Task: estimate the rVV10 result for ScHfTe4 (P2/m, monoclinic).
Answer: bulk modulus K 31 GPa

Q: What does PBEsol give for Bi2Sb4O8BrCl (I4/mmm, tetragonal)?
A: The bulk modulus K is 77 GPa.

Q: What does PBEsol give for CsVSe2 (C2/c, monoclinic)?
A: The bulk modulus K is 18 GPa.

Q: What does PET-OMat-S (machine-learned potential) give for Al5Ga3P4As4 (P1, triclinic)?
A: The bulk modulus K is 80 GPa.